First-principles data

Formula	Symmetry	System	Functional	Remark	Substitutional energy [eV]
La6Bi2AsTe3	P-1	Ge substituting for Bi, 1 in 6	rev-vdW-DF2	doubtful: it includes the strain energy of another functional's geometry	0.05
CaY2ZrAs4	P2/m	Si_As defect (next to 1 Ca, 3 Y and 2 Zr), site fraction 1/16	r2SCAN	-	2.32
Ba2Au3Ga4Ge	C222	Si_Ga defect (site 2 of 3), site fraction 1/12	HSE06	doubtful: it includes the strain energy of another functional's geometry	0.36
Zr2Si	I4/mcm	Li substituting for Si, 1 in 8	BEEF-vdW	-	3.30
nine-layer rhombohedral barium ruthenium trioxide	-	S_O defect (site 2 of 2), site fraction 1/18	PBEsol	-	2.27
TaWGe	P31m	vanadium substituting for Ta, site fraction 1/9	r2SCAN	-	0.55
Ba2As	Pnma	Sn_As defect, site fraction 1/8	r²SCAN+SOC	doubtful: it includes the strain energy of another functional's geometry	0.93
TaPO5	P4/nmm	Ge substituting for P, 1 in 8	rev-vdW-DF2	doubtful: it includes the strain energy of another functional's geometry	4.67
Ga7P2As2Sb3	P1	Cd_Ga defect (next to 4 Sb), site fraction 1/14	BLYP+D3(BJ)	doubtful: it includes the strain energy of another functional's geometry	0.91
CoOsF6	R-3	Au substituting for Co, 1 in 4	r2SCAN	doubtful: two programs disagree under PBEsol	3.25
Ba3SrTa2O9	P-3m1	H_O defect (6-fold site), site fraction 1/27	MACE-MPA-0 (machine-learned potential)	-	4.59
Ag8Sn	I4/mmm	Cu_Ag defect (next to 10 Ag and 2 Sn), site fraction 1/24	r2SCAN	-	0.37
La2ScPt2	P4/mbm	Zn_Pt defect, site fraction 1/12	PBEsol	-	1.91
Ta3AlC2	P63/mmc	Mg substituting for Al, 1 in 8	MACE-MPA-0 (machine-learned potential)	-	1.38
MgYCu2	Fm-3m	Ti_Y defect, site fraction 1/8	r²SCAN+SOC	doubtful: it includes the strain energy of another functional's geometry	0.31
Ni5Cu3In4	P3m1	Au_Cu defect (next to 5 In and 9 Ni), site fraction 1/9	SevenNet-0 (machine-learned potential)	-	0.05
Ca3RhZn3	P-1	Cu_Zn defect (3-fold site), site fraction 1/12	r2SCAN	-	0.74
Heusler TiCu2Al	-	Hf_Ti defect, site fraction 1/8	N12	-	-0.08
Sc6Ag5Bi	C2/m	Nb_Sc defect (next to 6 Ag, 2 Bi and 6 Sc), site fraction 1/12	PET-OMat-S (machine-learned potential)	-	1.67
ordered Sn0.4Ge0.2Si0.4	P1	As_Si defect (site 2 of 4), site fraction 1/12	vdW-DF3-opt1	doubtful: it includes the strain energy of another functional's geometry	0.25
rock-salt gallium(II) telluride	-	S_Te defect, site fraction 1/27	PBEsol	doubtful	-0.21
Ba3MnSn2O9	P-3m1	Pb substituting for Sn, 1 in 4	SOGGA	doubtful: it includes the strain energy of another functional's geometry	2.84
ordered Sn0.5Ge0.4375Si0.0625	P1	Al_Sn defect (site 3 of 8), site fraction 1/16	r2SCAN	-	-0.11
La2Au4Ga3Sb	P-4m2	As_Sb defect, site fraction 1/4	PET-OMat-S (machine-learned potential)	-	-0.09
BaSrPt	F-43m	Co_Pt defect, site fraction 1/8	r²SCAN+rVV10	-	3.66
Ruddlesden-Popper Ba2SnO4	I4/mmm	Ge substituting for O (next to 1 Sn), 1 in 20	MACE-MPA-0 (machine-learned potential)	-	6.45
hafnium lead carbide MAX phase	-	P_C defect, site fraction 1/8	PBEsol	doubtful	0.39
half-Heusler MgNiSb	F-43m	In_Mg defect, site fraction 1/8	PET-OMAD-S (machine-learned potential)	-	0.51
Nb3Au2	I4/mmm	Cr substituting for Nb (next to 5 Au and 9 Nb), 1 in 15	HSE06	doubtful	0.94
Ga7AlN6P2	Cm	C substituting for P (next to 1 Al and 3 Ga), 1 in 4	PBEsol+D3(BJ)	doubtful: it includes the strain energy of another functional's geometry	0.93
melilite-type Ba2CuGe2O7	-	P_O defect (next to 2 Ge), site fraction 1/28	HSE06	doubtful: it includes the strain energy of another functional's geometry	5.98
Sr2Pt3Sn	R-3m	Na_Sr defect, site fraction 1/8	vdW-DF2	doubtful: it includes the strain energy of another functional's geometry	0.79